Computed values

Within DFT-r2SCAN, Ba2AuGa3 (space group Fmmm) is found to have a states at the Fermi level per eV per atom of its element (Ba 5d) of 0.52, a states at the Fermi level per eV per atom of its element (Au 5d) of 0.082, a states at the Fermi level per eV per atom of its element (Ga 4s) of 0.031 and a states at the Fermi level per eV per atom of its element (Ga 4p) of 0.65.
Within DFT-r2SCAN, Ir5Ga4Al (space group P4/mmm) is found to have an interband ε2 (3 eV) of 13 and an interband ε2 (5 eV) of 7.4.
Within DFT-r2SCAN, Ca2Ni3Pt (space group R-3m) is found to have a volume of 16 Å³ per atom.
Ta3Ir4Ga (space group Pmmm) was studied in DFT-r2SCAN, where its states at Fermi level with spin-orbit coupling equals 0.62 per eV per atom.